Computed values

Co$_{3}$Ag$_{2}$Cu$_{2}$ in Cm, 15 GPa
functional: r²SCAN
net magnetic moment: 0.77 μB per atom